1. B₄P₃Sb [#156], [1-100] axis strained uniaxially by +0.5%: HSE06 calculated smallest direct gap 1.889 eV
2. Ca-Rh-Ga compound CaRhGa₃ [#107]: HSE06 density of states within about 0.2 eV of the Fermi level 0.442 states/eV per atom
3. SnGe (tin germanide) [#12], at 6 GPa: mBEEF (remark: doubtful: the gap is so narrow that the bands may be crossed or inverted) calculated band gap 0.1 eV
4. CdMg2SeTe2 [C222]: r2SCAN density 4.849 g/cm³, mean distance to the nearest neighbour 2.748 Å, lattice constant a 4.443 Å, lattice constant b 7.427 Å, lattice constant c 10.28 Å, mean distance from the Se site to its 4 nearest neighbours 2.670 Å
5. Pd-Al-Ga compound Pd₄AlGa₃ [#229]: MACE-MPA-0 (machine-learned potential) bulk modulus 133 GPa
6. TaFePtPd [I-4m2], -1% biaxial strain in the (001) plane: r2SCAN net magnetic moment 0.5 μB/atom
7. Nb-V-Pt-Zn compound Nb₃VPt₆Zn₂ [#107]: SevenNet-0 (machine-learned potential) shear modulus (Hill average) 28.68 GPa, Young's modulus (Hill average) 81.88 GPa, highest zone-centre vibration of the computed cell 198.8 cm⁻¹, energy of mixing from V2Pt3Zn and Nb2Pt3Zn in the P4/mmm structure 0.141 meV/atom, Poisson's ratio (Hill average) 0.428, longitudinal speed of sound in a polycrystal 3.989 km/s
8. TiVC (titanium vanadium carbide) [#8]: OFR2 calculated band gap 0.0 eV
9. KLaTi2O6 [C2/m]: mBEEF (remark: doubtful: it includes the strain energy of another functional's geometry) formation energy -3.3 eV/atom
10. BaWAs₃ (barium tungsten arsenide) [#12], at 3 GPa: PBEsol density of states within about 0.2 eV of the Fermi level 0.378 states/eV per atom
11. Sr₂GeO₄ [#139]: HSE06+BSE refractive index at 589 nm with excitons 2.042
12. Co-Pt-Al compound CoPtAl₂ [#4]: HSEsol net magnetic moment 0.3 μB/atom